Calculated properties

Formula	Symmetry	Case	Theory	Result
Li2HfWSe6	R3	-	GGA-PBE	formation energy per atom -0.7 eV per atom
tetragonal Hf2SnSiO8	No. 119	biaxial ε∥ = +1%, (001) plane	GGA-PBEsol	volume per atom 12 A^3/atom